Computed values

Crystal; Functional; Remark; Thermochemical threshold E_th(0 K) [eV]
the gas-phase dissociative electron attachment e⁻ + Si(OH)3(OEt) → Si(OH)3 + OEt⁻; CCSD(T)//ωB97X-D3(BJ); not checked against measurements; 3.75